Computed values

| formula | symmetry | system | functional | result |
|---|---|---|---|---|
| LaRuOsSi2 | P4/nmm | (103) surface | r²SCAN | work function 3.92 eV |
| AcTaO4 | I41/a | - | r2SCAN's harmonic phonons, and in part a learned potential's expansion of a structure that it relaxed and DFT didn't | zero-point correction to Eg calculated with r2SCAN phonons -659 meV; zero-point plus thermal band-gap renormalisation at 300 K (r²SCAN phonons) -944 meV; dE_g/dT near 300 K (r2SCAN phonons) -1.546 meV/K |